GGA-PBEsol predicts that Ga₆PAs₅ (space group P3m1, #156) has a formation energy of -0.3 eV/atom.

GGA-PBE gives titanium manganese nitride (TiMnN) (space group I4̄m2, #119) a formation energy of -0.8 eV/atom.

RPBE+D3 gives CdAsTe3 (space group C2/m) (remark: doubtful: it includes the strain energy of another functional's geometry) a formation energy of 0.0 eV/atom.

GGA-PBEsol predicts that Pb₅STe₄ (space group I4/mmm, #139) has a formation energy of -0.4 eV/atom.

GGA-PBE gives MoPtS4 (space group P-3m1) (remark: doubtful: it includes the strain energy of another functional's geometry) a formation energy of -0.3 eV/atom.

PET-MAD-S 1.6 (machine-learned potential) predicts that ScB₃N₄ (space group P3m1, #156) has a formation energy of -0.9 eV/atom.

LDA gives tungsten tin selenide (WSnSe₄) (space group P6̄m2, #187) a formation energy of -0.2 eV/atom.

GGA-PBEsol gives Ru4SiPd (space group P-6m2) (remark: doubtful: it includes the strain energy of another functional's geometry) a formation energy of 0.2 eV/atom.